DFT results

According to G0W0@r2SCAN, with the vacuum from r2SCAN, Ba3W2O9(01-12) surface (R-3c) has a G0W0 electron affinity of 1.81 eV and an ionisation energy of the most stable surface (G₀W₀) of 7.45 eV.